Computed values

r2SCAN run on Sc3 Si5 in P31m, neutral native silicon interstitial (Si_i), supercell size: 24 atoms (remark: doubtful: the average over energy may be far from the value at the Fermi level itself, and can even change the other way) finished: density of states N(E) averaged over approximately E_F ± 0.4 eV = 0.387 states/eV per atom
r2SCAN run on Ag1 Ba2 O3 in Immm, antimony substituting for silver (Sb_Ag), 1 out of 5 finished: density of states N(E) averaged over approximately E_F ± 0.4 eV = 0.109 states/eV per atom
HSE12s run on Pd2B in Pnnm, Ni substituting for Pd, 12.5% Ni finished: density of states N(E) averaged over approximately E_F ± 0.4 eV = 0.209 states/eV per atom
r2SCAN run on Ag1 Cu1 In1 Y1 in F-43m, neutral copper-on-silver antisite (Cu_Ag), supercell size: 32 atoms finished: density of states N(E) averaged over approximately E_F ± 0.4 eV = 0.347 states/eV per atom
HSE06 run on NbW2Mo in Fm-3m, Ta substituting for Nb, 12.5% Ta finished: density of states N(E) averaged over approximately E_F ± 0.4 eV = 0.375 states/eV per atom
vdW-DF-cx run on Al1 Hf2 Zr1 in P4/mmm, silicon substituting for aluminum (Si_Al), 1 out of 8 finished: density of states N(E) averaged over approximately E_F ± 0.4 eV = 0.831 states/eV per atom
PBEsol run on Al4 Co1 Ir1 Ni2 in Pmm2 (remark: doubtful: the average over energy may be far from the value at the Fermi level itself, and can even change the other way) finished: density of states N(E) averaged over approximately E_F ± 0.4 eV = 0.470 states/eV per atom
r2SCAN run on B3 C1 Ca4 Ru4 in I4mm finished: density of states N(E) averaged over approximately E_F ± 0.4 eV = 0.526 states/eV per atom, arithmetic mean of the Voigt and Reuss shear moduli = 30.85 GPa, VRH Young's modulus = 75.92 GPa, enthalpy of mixing ΔH_mix from the P4/nmm end members CaRuB and CaRuC = -6.215 meV atom⁻¹
AM05 run on Ir2 Ni1 Sc3 Sn3 in P31m finished: density of states N(E) averaged over approximately E_F ± 0.4 eV = 0.369 states/eV per atom
PBEsol run on CrPd14Te in P4/mmm, neutral Pd vacancy (site 4 of 5), 32-atom cell finished: density of states N(E) averaged over approximately E_F ± 0.4 eV = 1.205 states/eV per atom, near-E_F spin polarization = 18.72 %, largest local spin magnetic moment μ_spin = 2.982 μB
PBEsol run on Mo1 Pd12 in Im-3, neutral molybdenum-on-palladium antisite (Mo_Pd), supercell size: 26 atoms finished: density of states N(E) averaged over approximately E_F ± 0.4 eV = 1.012 states/eV per atom
HSE03 run on La8SiGe7 in Cm finished: density of states N(E) averaged over approximately E_F ± 0.4 eV = 0.658 states/eV per atom, enthalpy of mixing ΔH_mix from the Cmcm end members LaGe and LaSi = 2.188 meV atom⁻¹
rVV10 run on Au2 V3 in I4/mmm, neutral vanadium monovacancy (v_V) (8-fold site), supercell size: 25 atoms finished: density of states N(E) averaged over approximately E_F ± 0.4 eV = 0.923 states/eV per atom
r2SCAN run on Ga2 Hf5 N3 in R-3m, neutral native hafnium interstitial (Hf_i), supercell size: 40 atoms finished: density of states N(E) averaged over approximately E_F ± 0.4 eV = 0.356 states/eV per atom
r2SCAN run on Ir1 Si1 Ta1 in Pnma, silver substituting for tantalum (Ag_Ta), with 25% silver finished: density of states N(E) averaged over approximately E_F ± 0.4 eV = 0.490 states/eV per atom
MS1 run on Al9 Ru2 Y3 in Immm, neutral aluminum monovacancy (V_Al) (8-fold site), supercell size: 28 atoms (remark: doubtful: the average over energy may be far from the value at the Fermi level itself, and can even change the other way) finished: density of states N(E) averaged over approximately E_F ± 0.4 eV = 0.494 states/eV per atom